Computed values

At the DFT-r2SCAN level, TaMn₂ (Fd-3m) shows a magnetic moment of 0.00 μB/atom.
At the r²SCAN+U level, Ag₂Mn(BO₃)₂ (R-3) shows a magnetic moment of 0.00 μB/atom.